Simulation summary

Calculations on InAlSb2 [P3m1] (+2% uniaxial strain along [11-20], other dimensions held) with PBEsol+D3(BJ) yield a calculated band gap of 0.17 eV.